Computed values

Q: What does PBEsol+D4+SOC give for GaB2NP2 [P3m1]?
A: The formation energy is -0.50 eV/atom.

Q: What does DFT (PBEsol) give for TiTa2W3 [P4/mmm]?
A: The formation energy is -0.03 eV/atom.

Q: What does PET-OMat-S+D3(BJ) (machine-learned potential) give for ZrSn₂S₄Se₂ [Cm]?
A: The formation energy is -0.81 eV/atom.

Task: estimate the SevenNet-l3i5 (machine-learned potential) result for NbRuRhAl [I4̄m2].
Answer: formation energy -0.71 eV/atom

Q: What does DFT-LDA give for Fe₂Pd₂Al [R3̄m] (remark: doubtful: it includes the strain energy of another functional's geometry)?
A: The formation energy is -0.22 eV/atom.

Task: estimate the HSE06 hybrid DFT result for BeZn₃SeS₃ [Pmm2].
Answer: formation energy -0.97 eV/atom

Q: What does DFT (PBEsol) give for Y₅LuN₆ [C2/m]?
A: The formation energy is -1.86 eV/atom.

Task: estimate the LAK result for cadmium silicon diphosphide [I4̄2d] (remark: doubtful: it includes the strain energy of another functional's geometry).
Answer: formation energy -0.30 eV/atom
In the lab, CdSiP2 (I-42d) shows a formation enthalpy of -108.8 kJ/mol.

Q: What does HSE06 hybrid DFT give for Zr₂MoMg [P4/mmm] (remark: doubtful: it includes the strain energy of another functional's geometry)?
A: The formation energy is -0.01 eV/atom.

Task: estimate the HSE06 hybrid DFT result for NiCoO₂ [R3̄m].
Answer: formation energy -1.16 eV/atom

Task: estimate the SevenNet-l3i5 (machine-learned potential) result for ordered Sr₂Zn₀.₅Cd₀.₅PAs [Pm].
Answer: formation energy -0.91 eV/atom

Task: estimate the DFT (PBEsol) result for BaZnIn [C2/m].
Answer: formation energy -0.34 eV/atom

Task: estimate the MACE-MPA-0 (machine-learned potential) result for Ga7PBi6 [I-4m2].
Answer: formation energy -0.02 eV/atom

Task: estimate the DFT-LDA result for HgSbOSe [C2].
Answer: formation energy -0.72 eV/atom

Task: estimate the revTPSS result for Ca₂Ir₂GaSi [P4mm].
Answer: formation energy -0.70 eV/atom

Q: What does HSE06 hybrid DFT give for BaMgAsH [P4/nmm]?
A: The formation energy is -0.94 eV/atom.

Q: What does r2SCAN meta-GGA give for LaZrPd₂Ge₂ [P3̄m1]?
A: The formation energy is -0.95 eV/atom.

Task: estimate the r2SCAN meta-GGA result for silver gallium diselenide [P3m1].
Answer: formation energy -0.39 eV/atom
Experimentally, AgGaSe2 (I-42d) has a formation enthalpy of -239.4 kJ/mol (298 K, EMF).

Task: estimate the PBEsol+D3(BJ) result for BaSr₂Te₃ [P3̄m1] (remark: doubtful: it includes the strain energy of another functional's geometry).
Answer: formation energy -1.74 eV/atom

Q: What does r2SCAN+D3(BJ)+SOC give for Cs₂AgRhCl₆ [P3̄m1]?
A: The formation energy is -1.49 eV/atom.

Task: estimate the DFT-LDA result for Mg2La2Ag3AuIn2 [C2] (remark: doubtful: it includes the strain energy of another functional's geometry).
Answer: formation energy -0.40 eV/atom

Task: estimate the HSE06 hybrid DFT result for Nb₂TiMo [C2/m].
Answer: formation energy 0.00 eV/atom

Q: What does HSE06 hybrid DFT give for ordered Sn₀.₂₅Ge₀.₇₅ [I4̄2d]?
A: The formation energy is 0.03 eV/atom.

Task: estimate the r2SCAN+D4 result for Cs5F4I [C2/m].
Answer: formation energy -2.64 eV/atom